[r2SCAN+rVV10 with PBEsol's Born charges and ε∞] CdTiO3 in its perovskite form, stress-free, space group Pna21, pseudocubic axes a ≤ b ≤ c, single domain at 0 K and fixed strain (remark: this method missed its lab check; seems to include a switch that may be irreversible; the cell is polar, so this may be a frozen ferroelectric's response): permittivity between fields of ±1 MV/cm (along b) = 242, polarization induced by 1 MV/cm (along b) = 21.38 μC/cm², energy density stored at 1 MV/cm (along b) = 7.31 J/cm³
[ωB97M-V//PBE0-D3(BJ)] the gas-phase reaction AlEt3 + HF → AlEt2F + C2H6 (remark: not checked against measurements; the reactants first form a complex; the barrier from the reactants' complex may be much higher): activation enthalpy at 298 K (one step, from separated reactants) = -28.3 kJ/mol, Gibbs energy of activation at 298 K and 1 bar (one step, from separated reactants) = 13 kJ/mol, Gibbs energy of activation at 500 K and 1 bar (one step, from separated reactants) = 41 kJ/mol, Gibbs energy of activation at 700 K and 1 bar (one step, from separated reactants) = 69 kJ/mol
[r2SCAN-D4//ωB97X-D3(BJ)] gaseous NiOBr⁻, triplet, anion of: bromooxonickel (remark: the singlet is spin-contaminated, so the true gap is probably about twice this): electronic energy of the singlet relative to the triplet = 0.44 eV
[HISS] α-quartz SiO2 (P3221), Os on Si's site, net spin 1 μB at charge +1 and 0 μB at charge 0 (remark: the spin is unsure; this method missed its lab check): transition level above valence band (+1/0) = 3.62 eV, transition level below conduction band (+1/0) = 5.35 eV
[HSE06 on r2SCAN+rVV10 geometries] wurtzite GaN with In on 33.3% of the cation sites, (0001) film at +2% biaxial strain, one quasi-random Ga32In16N48 cell, uniform polarization reversal through the layered hexagonal structure (remark: not checked against measurements): switching barrier = 433.0 meV per formula unit
[r²SCAN] amorphous InGaZnO4 quenched at 270 K/ps, 24 Zn atoms, defect-free, quenched sample 2 (remark: not checked against measurements; a learned potential made the glass): mean initial-state Zn 1s binding-energy shift (of the 19 bonded to 4 O, relative to the mean of all) = -0.01 eV, mean initial-state Zn 1s binding-energy shift (of the 3 bonded to 5 O, relative to the mean of all) = -0.30 eV
[transition-state theory on RPBE//r2SCAN+rVV10] otherwise H-passivated 4H-SiC(000-1), reaction SiHCl(g) → SiHCl* (addition to dangling bonds; the Si atom bridges the two sites) at two neighbouring top atoms (bare C and bare C), 0.98 nm² cell (remark: r2SCAN+rVV10 missed its lab check on barriers; a spin crossing wasn't calculated; the saddle may be that of another motion): log10 of the rate constant of crossing the barrier in s⁻¹ (from the adsorbed state, 1100 °C) = 12.0, log10 of the rate constant of crossing the barrier in s⁻¹ (from the adsorbed state, 1350 °C) = 12.0, log10 of the rate constant of crossing the barrier in s⁻¹ (from the adsorbed state, 1600 °C) = 12.0
[r²SCAN] amorphous 1:3:2 indium-gallium-zinc oxide, O atom (bonded to 1 In, 1 Ga and 2 Zn; 2.65 Å from the defect) at interstitial H (charge -1; as H on metal; nearest metals Ga at 1.6 Å, Zn at 2.0 Å, Ga at 2.6 Å, Ga at 2.9 Å and Ga at 3.0 Å) (remark: such values missed their lab check; a learned potential made the glass; usually not the lowest form at this charge): quadrupole coupling C_Q of ¹⁷O = -3.18 MHz, field-gradient asymmetry η = 0.21
[optB88-vdW//rev-vdW-DF2] cod adsorbed on Ru(0001), cod: 1,5-cyclooctadiene (remark: the same calculation in rev-vdW-DF2 missed its lab check): adsorption energy (negative if bound) = -2.04 eV, formation energy (against CH4(g) and H2(g)) = 6.09 eV
[ωB97M-V//ωB97X-D3(BJ)] [CH2FCHF2]⁻ (loose complex) → F⁻ + CHF2CH2 in the gas phase, parent molecule: 1,1,2-trifluoroethane (remark: not checked against measurements; the ion is at best metastable): dissociation energy at 0 K = 0.96 eV
[PBEsol + Boltzmann transport with a constant mean free path] orthorhombic Ga13Nb5 (Cmmm, orthorhombic), r2SCAN structure, axes c < a < b (remark: not checked against measurements): transverse orbital magnetoresistance Δρ/ρ (averaged over three axes, with field times mean free path at 100 T nm) = 3.9 %, transverse orbital magnetoresistance Δρ/ρ (averaged over three axes, with field times mean free path at 1000 T nm) = 96 %, longitudinal orbital magnetoresistance Δρ/ρ (averaged over three axes, with field times mean free path at 100 T nm) = 1.2 %, longitudinal orbital magnetoresistance Δρ/ρ (averaged over three axes, with field times mean free path at 1000 T nm) = 17 %
[DD-r2SCAN] monoclinic HfO2, H–N complex (H_i–N_i), net spin 0 μB at charge +2 and 1 μB at charge +1, in a metastable form at charge +2 (remark: a lower electronic state was found; one charge is never the lowest (negative U); one vibration describes it poorly; such values missed their lab check): Huang Rhys factor (charge +2, from the geometry of charge +1) = 35, effective phonon energy (charge +2, along the +2/+1 configuration coordinate) = 62 meV, effective phonon energy (charge +1, along the +2/+1 configuration coordinate) = 32 meV
[HSE06 on r2SCAN geometries (VASP)] cubic GaAs (F-43m, cubic), interstitial H at the coherent twin boundary on (111), a rotation twin, charge +1 (remark: not checked against measurements; uncertain by about 0.005 eV from the potential step across the fault): segregation energy (on the lowest site in the fault, negative if bound, from the side of the polar fault on which the guest's energy is lower) = -0.052 eV
[HSE06-D3//r2SCAN+rVV10] O2/a-Si2N2O (surface groups per nm²: 1.7 NH2, 3.4 OH, 3.4 NH), coverage 0.85 per nm², reacted: split into O (on N) and O (on Si), 1 O-O bond opened (remark: not checked against measurements; one small patch, and a learned potential made the glass; the surface is metastable, as it has a lower form; other products may be lower): reactive adsorption energy from the gas (negative if exothermic) = 0.05 eV
[HISS] α-Al2O3, Ru interstitial, net spin 1 μB at charge +1 and 2 μB at charge 0 (remark: the spin is unsure; this method missed its lab check): transition level above valence band (+1/0) = 7.00 eV, transition level below conduction band (+1/0) = 2.44 eV
[rev-vdW-DF2] WO(OH) adsorbed on Si-terminated t-WSi2(112) (remark: some starts fell apart, so it may be short-lived): net Bader charge on the adsorbate = -0.69 e, work function change on adsorption (one adsorbate per 1.24 nm²) = -0.09 eV, highest harmonic wavenumber of the adsorbate = 3724 cm-1
[transition-state theory on RPBE//r2SCAN+rVV10] Si(001)-(2×1) with spectator H adatoms and a single As atom in the closest equivalent top-layer site without a direct bond to the reaction site, reaction Si2H6(g) → SiH3* + SiH3* (dissociative adsorption) at the two atoms of one dimer (bare Si and bare Si), no H on As, 2.36 nm² cell (remark: r2SCAN+rVV10 missed its lab check on barriers): log10 of the rate of crossing the barrier in s⁻¹ (from the gas at 1 Torr, per free site, 400 °C) = -3.0, log10 of the rate of crossing the barrier in s⁻¹ (from the gas at 1 Torr, per free site, 600 °C) = -1.8, log10 of the rate of crossing the barrier in s⁻¹ (from the gas at 1 Torr, per free site, 800 °C) = -1.0, log10 of the rate of crossing the barrier in s⁻¹ (from the gas at 1 Torr, per free site, 1000 °C) = -0.4
[ωB97M-V//ωB97X-D3(BJ)] gas-phase formation of MoO2(C2H5)Br and Al(C2H5)2Br from MoO2Br2 and Al(C2H5)3 via ligand exchange (remark: not checked against measurements): reaction enthalpy at 298 K = -64.9 kJ/mol, Gibbs energy of reaction at 100 °C and 1 bar = -69.4 kJ/mol, Gibbs energy of reaction at 200 °C and 1 bar = -70.8 kJ/mol, Gibbs energy of reaction at 300 °C and 1 bar = -72.3 kJ/mol, Gibbs energy of reaction at 400 °C and 1 bar = -73.8 kJ/mol
[rev-vdW-DF2//r2SCAN+rVV10] Ge(100)-p(2×2) + 6.3 Br/nm², adsorbed on the bare buckled-dimer surface, removal of one surface atom as GeBr(g), 1.28 nm² cell (remark: not checked against measurements; an upper bound): removal energy (at the easiest site found, with any ligands taken from the surface) = 3.96 eV
[PBEsol on r2SCAN geometries] cubic Ir (Fm-3m, cubic), Pb on Ir's site at the intrinsic stacking fault on (111) (remark: not checked against measurements): segregation energy (on the site nearest the fault plane, negative if bound) = -0.280 eV
[r2SCAN+rVV10//rev-vdW-DF2] CN adsorbed on Mo(110) precovered with 10.7 O per nm², 1.12 nm² cell (remark: the same calculation in rev-vdW-DF2 missed its lab check on clean surfaces; the layer has a lower arrangement that the search missed): formation energy (against CH4(g), NH3(g) and H2(g)) = 1.36 eV, change in adsorption energy from the clean surface (positive if weaker) = 0.80 eV
[r²SCAN] amorphous indium gallium zinc oxide (In:Ga:Zn = 5:1:3 in atomic ratio) with interstitial hydrogen, charge -1, with H bonded to Zn at 1.63 Å, Zn at 1.66 Å, and 2.49 Å from the nearest O (remark: a learned potential made the glass; this method's wavenumbers just missed their lab check): highest harmonic wavenumber of H = 1843 cm-1, Bader charge of H = -0.44 e
[r2SCAN+rVV10] one Hf atom on a free-standing trigonal-prismatic (1H) MoSe2 monolayer missing one Se atom from its upper face (remark: this method missed its lab check; the highest hop lies on one face, not in the crossing): energy relative to the free atom (at the transition state for passing through) = -2.73 eV, energy relative to bulk Hf (at the transition state for passing through) = 3.95 eV, energy relative to an adatom on the pristine sheet (at the transition state for passing through) = -0.41 eV
[B2GP-PLYP-D3(BJ)//ωB97X-D3(BJ)] gas-phase electron-impact dissociative ionization In(SH) + e⁻ → SH⁺ + In + 2e⁻ (remark: not checked against measurements): thermochemical threshold energy at 0 K = 13.52 eV